DFT results

Crystal  Symmetry  Theory  Volume [A^3/atom]
titanium tritelluride (TiTe3)  P2_1/m  r²SCAN+rVV10  27.4